gallium zinc oxide (amorphous, 5 Ga per 1 Zn), O atom (bonded to 3 Ga; 2.64 Å from the defect) (the higher in shift of 2 such) at an O vacancy with one H 4.0 Å away (charge +1; as H on metal; the missing O was bonded to 3 Ga; the metals nearest to the vacant site are Ga at 1.7 Å, Ga at 2.1 Å, Ga at 2.4 Å, Ga at 3.0 Å and Ga at 3.4 Å)
functional: r2SCAN
remark: not checked against measurements; a learned potential made the glass; includes a lasting rearrangement of the glass; without the cell's charged background, about 0.2 eV higher per unit of positive charge; with the core hole its sign may differ
initial-state O 1s core-level shift (CLS) from the mean O binding energy in the defect-free film: 0.38 eV
initial-state oxygen 1s core-electron binding energy minus that of the same atom without the defect: 0.52 eV

clean Mo(110) surface, band of the rock of CH2 bonded to C and three Mo (one mode per cell) at the reacting site after the step ZnEt2 → ZnEt* + Et*, 1.1 nm² cell
functional: r2SCAN+rVV10
remark: such values missed their lab check in r2SCAN+rVV10; the product may have lower forms
harmonic frequency ω: 645 cm-1
harmonic vibrational frequency upon H-to-D isotopic substitution: 484 cm-1

gas-phase dissociative electron attachment e⁻ + Ru(CO)(tBu-dad) → Ru(CO)⁻ + tBu-dad, tBu-dad: 1,4-di-tert-butyl-1,4-diazabutadiene
functional: B2GP-PLYP-D3(BJ)//ωB97X-D3(BJ)
remark: not checked against measurements; a ground state's spin is unsure; spin-contaminated
thermochemical threshold at 0 K: 2.13 eV

interstitial O in a non-crystalline In-Ga-Zn mixed oxide (In:Ga:Zn = 1:4:1 by moles of metal), at a site where it rests at charge 0 as a peroxide ion, with O bonded to Ga at 1.92 Å, Ga at 1.95 Å, and O bonded to Ga at 2.03 Å, Zn at 2.06 Å
functional: HSE06 (relaxed in HSE06)
remark: a learned potential made the glass; not checked against measurements, and a related check on crystals missed; the RPA puts such levels lower in energy; one site in one model; includes a lasting rearrangement of the glass
transition level (2−/0) below Ec: 1.23 eV

sinoite (Si2N2O), chromium-on-silicon substitution (CrSi), charge 0, spin 1, about C1 symmetry, nucleus: O with 1 Si at 1.63 Å and 1 Cr at 1.73 Å, 1.73 Å from the atom with the most spin
functional: HSE06
spin-up minus spin-down p occupation in the atom's PAW sphere: -0.004 electrons

reaction ScCp2Cl* → Sc(cyclo[CCHCHCHCH])CpCl* + H* on Al/Sc-terminated Al3Sc(111) precovered with 10.3 H per nm², 2.03 nm² cell
functional: harmonic transition-state theory on RPBE//rev-vdW-DF2
remark: any barrier to entering the layer is left out; may be too fast, as any rise to the separated fragments isn't counted
log10(reaction probability per collision from the gas) at 300 °C, site blocking by the layer ignored: -19.9

non-crystalline In–Ga–Zn oxide with [In]:[Ga]:[Zn] = 4:2:3, In atom (bonded to 6 O; 3.87 Å from the defect) at an O vacancy holding one H (charge -1; as H on metal; the missing O was bonded to 1 In, 1 Ga and 2 Zn; nearest metals Zn at 1.6 Å, Ga at 1.7 Å, Zn at 2.0 Å, In at 2.6 Å and Zn at 3.2 Å)
functional: LAK on r2SCAN geometries
remark: such values missed their lab check, which had only other elements; a learned potential made the glass; it may ionize in a larger cell; metals trap two of the electrons, and in HSE06 such forms are almost never as stable as charge +1; the sign means little, as η is near 1
¹¹⁵In NQCC (C_Q): -269 MHz

grain-boundary Bi in fcc Cu (Σ9 asymmetric tilt, planes (111)/(-1-15), axis [1-10]), one solute atom per 1.00 nm²
functional: RPBE
remark: only its sign in r2SCAN was checked against measurements
effect of solute on work of separation, per solute atom, Rice-Wang (positive = cohesion-enhancing, negative = embrittling), without solute rearrangement to other surface sites: -1.35 eV

gallium zinc oxide (amorphous, 2 Ga per 1 Zn), O atom (bonded to 2 Ga and 1 Zn; 3.01 Å from the defect) (the lower in coupling of 2 such) at an O vacancy holding one H (charge +1; as H on metal; the missing O was bonded to 2 Ga and 1 Zn; nearest metals Ga at 1.7 Å, Zn at 3.0 Å, Ga at 3.0 Å, Ga at 3.2 Å and Ga at 3.5 Å)
functional: HSE06 on r2SCAN geometries
remark: such values missed their lab check; a learned potential made the glass; includes a lasting rearrangement of the glass
¹⁷O quadrupolar coupling constant C_Q: 5.17 MHz

Si, pair made of substitutional selenium and substitutional nitrogen (SeSi–NSi), charge 0, spin 1/2, about C3v symmetry, nucleus: Se with 3 Si at 2.42 to 2.43 Å, part of the defect, 2.42 Å from the atom with the most spin
functional: HSE06
remark: the cell is far too small for this state; sensitive to the k-mesh
net spin within the atom's Voronoi cell: 0.027 electrons
Ns↑ − Ns↓ in the atom's PAW sphere: 0.021 electrons
spin-up minus spin-down p occupation in the atom's PAW sphere: -0.006 electrons
atomic d spin population ρd (PAW sphere): 0.002 electrons

alpha-quartz SiO2 [P3_221, trigonal], bismuth-on-silicon substitution (BiSi), charge 0, spin 1/2, about C1 symmetry, nucleus: O with 2 Si at 1.59 to 1.60 Å, 2.54 Å from the atom with the most spin
functional: r2SCAN on HSE06 geometries
remark: in a test radical the isotropic part was over 25% off the all-electron value
a_iso(¹⁷O): -10.2 MHz
axial component of the ¹⁷O hyperfine tensor, (A∥ − A_iso)/2: -2.78 MHz

cubic TiN [Fm-3m, cubic], open step along [11-2] on the Ti-terminated (111) surface, unreconstructed, one layer high, from the vicinal (153) surface with terraces 4.5 Å wide, lowest-energy edge termination in PBEsol at midway chemical potentials, whose least coordinated atom is Ti with 3 neighbours, with 1 more N atom per period than the crystal and its terraces would have
functional: r2SCAN+rVV10 on rescaled PBEsol geometries
remark: this method missed its lab check; run without spin, though a magnetic state lies lower; the unreconstructed terrace may be unstable against steps
step formation energy per period at chemical potentials midway between the elemental limits: -898 meV
step energy per unit length at chemical potentials midway between the pure-element limits: -173.2 meV/Å
formation energy per step period at the chemical potential of elemental titanium: 1147 meV
formation energy per step period at the chemical potential of elemental nitrogen: -2944 meV

aqueous conversion of [Bi(C2H3O2)(OH)(H2O)4]⁺ (pentagonal pyramidal, singlet, ligand bound by 1 carboxyl O) to [Bi(C2H3O2)(OH)(H2O)2]⁺ (square pyramidal, singlet, ligand bound by 2 carboxyl O), balanced by liquid water; ligand, in any protonation state: acetate
functional: PBE0-D3(BJ)/SMD//B3LYP-D4 with no outer waters
remark: not checked against measurements
standard-state Gibbs free energy change (25 °C): -9.6 kJ mol⁻¹

amorphous In-Ga oxide (In:Ga = 1:1), O atom (bonded to 2 In and 2 Ga; 3.32 Å from the defect) at an O vacancy holding one H (charge +1; as H on metal; the missing O was bonded to 1 In and 2 Ga; nearest metals Ga at 1.6 Å, In at 2.1 Å, Ga at 2.1 Å, In at 3.5 Å and Ga at 3.7 Å)
functional: LAK on r2SCAN geometries
remark: such values missed their lab check; a learned potential made the glass; the sign means little, as η is near 1
¹⁷O quadrupolar coupling constant C_Q: -2.43 MHz

elementary step SiH2Cl2* → SiHCl2* + H* on the Si termination of tetragonal WSi2(112) at 14.5 nm⁻² O precoverage, 1.24 nm² cell
functional: optB88-vdW//rev-vdW-DF2
remark: the same calculation in rev-vdW-DF2 missed its lab check on clean surfaces' barriers; the surface itself rearranges; it may split as it lands; the layer has a lower arrangement that the search missed; the barrier may be too high, as the path starts above the reactants' lowest state; the layer rearranges into a higher form than its reference, and a lower one may exist; may include a further rebuilding of the surface
forward barrier Ea,fwd, referenced to the adsorbed reactant: 2.71 eV

La2Si2O7 (amorphous), reaction La-O + CH3OH → La-OCH3 + H-O of one molecule with one La-O bond, at one 2.36 Å bond picked for a low transition state, with the attacked La bonded to 6 O, and the leaving O to 1 Si and 2 La at angles of 101° and 165° to the bond, before the molecule comes
functional: r2SCAN+rVV10
remark: a learned potential made the glass
net charge on the attacked La by Bader partitioning: 2.17 e
q_Bader(leaving O): -1.55 e